{"formula": "AgAu", "sg": "Pmma, #51", "case": "(001) surface, 20.0-Å-thick slab", "xc": "vdW-DF-cx", "density of states within about 0.2 eV of the Fermi energy [states/eV per atom]": 0.277}
{"formula": "Zn6Pd3La2", "sg": "P-62m, #189", "case": "(10-10) surface, 19.8-Å-thick slab", "xc": "HISS", "density of states within about 0.2 eV of the Fermi energy [states/eV per atom]": 0.401}
{"formula": "FeZn", "sg": "P4/mmm", "case": "(110) surface, 8.9 Å film", "xc": "hybrid DFT (HSE06)", "remark": "doubtful: the cells may be in different spin or electronic states, so their differences needn't come from the stated change", "density of states within about 0.2 eV of the Fermi energy [states/eV per atom]": 0.225, "spin polarization ratio near the Fermi energy [%]": -16.24, "largest atomic spin magnetic moment [μ_B]": 3.103}
{"formula": "TiVC2", "case": "(11-20) film, about 7 Å thick (on the ordered crystal's own axes), with W for the outermost V", "xc": "hybrid DFT (HSE06)", "density of states within about 0.2 eV of the Fermi energy [states/eV per atom]": 0.412}